Simulation summary

formula & symmetry & system & method & result \\
\hline
Mo₈P₅ & Pm, #6 & V_{Mo} (q = 0) (site 3 of 8), Mo-rich case, periodic cell with 26 atoms & r²SCAN & defect formation energy 1.6 eV \\
Ca₅Ga₂Mg & Fmmm, #69 & Ga_{Ca} (q = 0) (14-fold site), cell size N_atoms = 32 & DFT-LDA & density of states within about 0.4 eV of the Fermi level 0.862 states/eV per atom \\